{"formula": "ZnMgS2", "sg": "Pmc2_1", "case": "n-type carriers", "xc": "HSE06 + spin-orbit coupling", "thermoelectric power (TEP) at 300 K with doping of 1e+18 per cubic centimetre [μV K⁻¹]": -310, "thermoelectric power (TEP) at 300 K with doping of 1e+19 per cubic centimetre [μV K⁻¹]": -133, "thermoelectric power (TEP) at 300 K with doping of 1e+20 per cubic centimetre [μV K⁻¹]": -35}
{"formula": "AlScO3", "sg": "R-3", "case": "positive charge carriers (holes)", "xc": "HSE06 + spin-orbit coupling", "thermoelectric power (TEP) at 300 K with doping of 1e+18 per cubic centimetre [μV K⁻¹]": 793, "thermoelectric power (TEP) at 300 K with doping of 1e+19 per cubic centimetre [μV K⁻¹]": 595, "thermoelectric power (TEP) at 300 K with doping of 1e+20 per cubic centimetre [μV K⁻¹]": 397, "thermoelectric power (TEP) at 300 K with doping of 1e+21 per cubic centimetre [μV K⁻¹]": 207}
{"formula": "BeK4As2", "sg": "R-3m", "case": "n-type carriers", "xc": "HSE06 + spin-orbit coupling", "thermoelectric power (TEP) at 300 K with doping of 1e+18 per cubic centimetre [μV K⁻¹]": -331, "thermoelectric power (TEP) at 300 K with doping of 1e+19 per cubic centimetre [μV K⁻¹]": -150, "thermoelectric power (TEP) at 300 K with doping of 1e+20 per cubic centimetre [μV K⁻¹]": -41}
{"formula": "α-Nb2C", "sg": "Pnma", "case": "n-type carriers", "xc": "r²SCAN + spin-orbit coupling", "remark": "The undoped crystal's own electrons and holes change the coefficient by 10 μV/K or more up to 10²¹ per cm³ at 300 K, up to 10²¹ at 600 K and up to 10²¹ at 900 K, and the second set's often at heavier doping and lower temperature too. Those values hang on the overlap, and on giving electrons and holes the same relaxation time. r2SCAN can close a real gap", "thermoelectric power (TEP) at 300 K with doping of 1e+18 per cubic centimetre [μV K⁻¹]": -29, "thermoelectric power (TEP) at 300 K with doping of 1e+19 per cubic centimetre [μV K⁻¹]": -29, "thermoelectric power (TEP) at 300 K with doping of 1e+20 per cubic centimetre [μV K⁻¹]": -29, "thermoelectric power (TEP) at 300 K with doping of 1e+21 per cubic centimetre [μV K⁻¹]": -27}